Compound, System, Method, Remark, Result
Zn2SiO4 (amorphous), "reaction Zn-O + H2 → Zn-H + H-O of one molecule with one Zn-O bond, at one representative 1.94 Å Zn–O bond, attacked Zn coordinated by 4 O, leaving O by 1 Si and 2 Zn at 101° and 134° to that bond", PBE0-D3(BJ) on r2SCAN+rVV10 geometries, a learned potential made the glass, "calculated HOMO–LUMO gap at Γ of the initial molecule-free cell 4.84 eV; calculated cell bandgap at the Γ point with the molecule adjacent, prior to reaction 4.93 eV"
non-crystalline SiO2 with 1 mol of OH per 6 mol of Si (simulation cell Si36O75H6), "reaction Si-O + HBr → Si-Br + H-O of one molecule with one Si-O bond, at a typical Si–O–Si linkage of 170°, breaking bond 1.61 Å, target Si bonded to 4 O, leaving O to 2 Si", PBE0-D3(BJ) on r2SCAN+rVV10 geometries, the glass is a bond-switching model; the attacked bond doesn't fully break, calculated product-state energy gap of the cell at the Gamma point 6.80 eV